## rhombohedral β-CCuNS, cobalt atom occupying a copper lattice site (Co_Cu), 25% Co substitution
DFT (PBEsol) results
computed HOMO-LUMO gap: 0.305 eV

## MoSTe3W (Cm, no. 8), tantalum atom occupying a tungsten lattice site (Ta_W), substitution level 1/4
rVV10 results
remark: doubtful: it relaxed to a cell whose proportions differ from the given one's by over 8%
computed HOMO-LUMO gap: 0.000 eV

## HfS2Se6Sn3 (Pm, no. 6), iodine atom occupying a sulfur lattice site (I_S) (next to 1 Hf and 2 Sn), substitution level 1/4
HSE06+D3(BJ) results
computed HOMO-LUMO gap: 0.000 eV

## Mo2S6Sn (P3m1, no. 156), chlorine atom occupying a sulfur lattice site (Cl_S) (site 5 of 6), substitution level 1/24
vdW-DF3-opt2 results
computed HOMO-LUMO gap: 0.000 eV

## Al3AsGaSb3 (P3m1, no. 156), neutral antimony monovacancy (V_Sb) (site 3 of 3), supercell size: 32 atoms
optB86b-vdW results
computed HOMO-LUMO gap: 0.000 eV

## BaSr2Hf3O9 (P4/mmm), Y substituting for Hf (site 1 of 2), 1 in 6
DD-RSH-CAM results
computed HOMO-LUMO gap: 0.000 eV

## perovskite GeO3Zn (Pnma, no. 62), bismuth atom occupying a germanium lattice site (Bi_Ge), substitution level 1/8
HSE06 hybrid DFT results
computed HOMO-LUMO gap: 0.583 eV
net μ_spin per cell: 1 μB
largest atomic spin magnetic moment: 0.170 μB

## AlIn5P5Sb (P3m1, no. 156), sulfur atom occupying a phosphorus lattice site (S_P) (site 2 of 5), substitution level 1/15
HSE06 hybrid DFT results
computed HOMO-LUMO gap: 0.000 eV

## Ga5AlN4As2 (Cm), P substituting for N (site 2 of 4), 1 in 12
r²SCANh+SOC results
computed HOMO-LUMO gap: 0.000 eV

## TiSnPt2S8 (P3m1), neutral Pt vacancy (site 2 of 2), 36-atom cell
optB88-vdW results
computed HOMO-LUMO gap: 0.000 eV

## Cu2O (Pn-3m), Bi substituting for Cu, 1 in 16
r²SCAN+D3(BJ)-ATM results
remark: doubtful: the moment doesn't fit the electron count, so bands are partly filled on this k-mesh
computed HOMO-LUMO gap: 0.000 eV

## AsLi2NaO4 (Pmn21, no. 31), phosphorus atom occupying an oxygen lattice site (P_O) (site 2 of 3), substitution level 1/16
DD-PBE0 results
computed HOMO-LUMO gap: 3.688 eV
net μ_spin per cell: 1 μB
largest atomic spin magnetic moment: 0.369 μB

## AlAs4Ga6Sb3 (Cm, no. 8), neutral gallium antisite on the arsenic site (Ga_As) (site 1 of 4), supercell size: 42 atoms
DFT (PBEsol) results
remark: doubtful: the moment doesn't fit the electron count, so bands are partly filled on this k-mesh
computed HOMO-LUMO gap: 0.000 eV

## SSb2Te2 (Cm, no. 8), phosphorus atom occupying a sulfur lattice site (P_S) (3-fold site), substitution level 1/6
HSE06+D3(BJ) results
computed HOMO-LUMO gap: 0.000 eV

## TaFe2Al (P4/mmm), neutral Ta vacancy, 32-atom cell
HSE06 hybrid DFT results
computed HOMO-LUMO gap: 0.000 eV

## TaTe3 (P21/m, no. 11), neutral tantalum monovacancy (V_Ta) (site 1 of 2), supercell size: 32 atoms
HSE06+D3(BJ) results
computed HOMO-LUMO gap: 0.000 eV